First-principles data

Gd2BiO2(001)/Cu2HgSiTe4(001) by r2SCAN+rVV10 (remark: this method failed a lab check: work of separation) -> work of interfacial separation 2.36 J m⁻²
LaNi2(100)/SrPd2(100) by r2SCAN+rVV10 -> work of interfacial separation 2.41 J m⁻², shortest nearest-neighbor distance across the interface 2.63 angstrom, Φ(film) − Φ(substrate) -1.30 eV
BaZrO3(100)/TeO2(101) by r2SCAN+rVV10 -> work of interfacial separation 1.22 J m⁻², shortest nearest-neighbor distance across the interface 2.03 angstrom, dipole potential step across the interface -0.48 eV
Os(0001) coating on Pt-terminated PtCoO2(0001) (delafossite structure) by r2SCAN+rVV10 -> work of separation (WoS) 6.10 J m⁻², work of adhesion (capped at twice the metal surface energy) 6.10 J m⁻², angle of contact 48 °, separation between the metal and substrate slabs 2.27 angstrom
rhombohedral BaTiO3(11-20)/InN(11-20) by r2SCAN+rVV10 -> work of interfacial separation 1.27 J m⁻², shortest nearest-neighbor distance across the interface 2.10 angstrom, dipole potential step across the interface -0.90 eV
NiSi2(111)/ScAl3(111) by r2SCAN+rVV10 -> work of interfacial separation 2.18 J m⁻², shortest nearest-neighbor distance across the interface 2.48 angstrom, Φ(film) − Φ(substrate) 0.24 eV
Sb(0001) on Li2O(111) (antifluorite structure) by r2SCAN+rVV10 (remark: this method failed a lab check: a work of adhesion's change between two substrates) -> work of separation (WoS) 0.28 J m⁻², work of adhesion (capped at twice the metal surface energy) 0.28 J m⁻², angle of contact 94 °
AgInSe2(103)/CuAlTe2(103), lattice match 2 by r2SCAN+rVV10 -> work of separation (WoS) 1.36 J m⁻², distance between the closest film and substrate atoms 2.40 angstrom, potential energy step across the interfacial dipole layer 0.20 eV
HoHg(110)/TiAl3(112) by r2SCAN+rVV10 -> work of interfacial separation 2.36 J m⁻², shortest nearest-neighbor distance across the interface 2.69 angstrom, Φ(film) − Φ(substrate) -0.44 eV
P-3m1 Ge2Sb2Te5(0001) on P21/m ZrS3(001) by r2SCAN+rVV10 -> work of interfacial separation 0.31 J m⁻², shortest nearest-neighbor distance across the interface 3.74 angstrom, dipole potential step across the interface -0.31 eV
Pt(001) coating on Pb-terminated PbTiO3(100) (tetragonal perovskite structure) by r2SCAN+rVV10 (remark: this method failed a lab check: a work of adhesion's change between two substrates) -> work of separation (WoS) 1.38 J m⁻², work of adhesion (capped at twice the metal surface energy) 1.38 J m⁻², angle of contact 117 °
K(110) coating on WB(110) (α-MoB structure) by r2SCAN+rVV10 -> work of separation (WoS) 1.19 J m⁻², work of adhesion (capped at twice the metal surface energy) 0.26 J m⁻², angle of contact 0 °, separation between the metal and substrate slabs 2.50 angstrom